{"compound": "antifluorite Mg2Ge", "space_group": "Fm-3m", "method": "HSE06", "computed VBM–CBM gap [eV]": 0.51, "lab value": "band gap 0.57 eV"}
{"compound": "TiHfSe2Te2", "space_group": "P-3m1", "system": "+1.5% uniaxial deformation along [11-20], cell otherwise fixed", "method": "r2SCAN+D3(BJ)", "density of states within about 0.2 eV of the Fermi energy [states/eV per atom]": 0.407, "E_strain [meV per atom]": 1.805, "tension-positive uniaxial stress [GPa]": 1.477}
{"compound": "Al2Ag4La", "space_group": "I4/mmm", "method": "PET-OMat-S (machine-learned potential)", "bulk modulus [GPa]": 80}
{"compound": "ZnHgCd2S4", "space_group": "P-4m2", "method": "PET-OMAD-S (machine-learned potential)", "bulk modulus [GPa]": 63}
{"compound": "Y4CSeS2", "space_group": "P2/m", "method": "PBEsol", "mean atomic volume [A^3/atom]": 20.1}
{"compound": "Lu3MgO", "space_group": "Pm-3m", "method": "HSE06", "remark": "doubtful: it includes the strain energy of another functional's geometry", "E_form [eV/atom]": -1.14}
{"compound": "Cd4Mg2S3Se3", "space_group": "P3m1", "system": "under biaxial strain of +2% in the (0001) plane, other dimensions fixed", "method": "r2SCAN0", "computed minimum direct band gap [eV]": 2.937}
{"compound": "ZnNb2Hf2", "space_group": "I4/mmm", "method": "HISS", "mean atomic volume [A^3/atom]": 19.1}